Simulation summary

Formula	Case	Theory	Remark	Difference in gas-referenced transition-state energy between the covered and clean surfaces (covered − clean) [eV]
the reaction RuCp2* → Ru(Cp)* + (Cp)* on Ru(0001) precovered with 1.9 (Cp) per nm²	1.59 nm² cell	RPBE//rev-vdW-DF2	DFT didn't follow the whole path; it binds differently on the clean surface; the clean surface's value is doubtful	0.95
reaction H2* + F* → HF* + H* on Mo(110) precovered with 8.0 O per nm²	slab cell with a surface area of 1.12 nm²	RPBE//rev-vdW-DF2	it binds differently on the clean surface; the clean surface's value is doubtful	0.88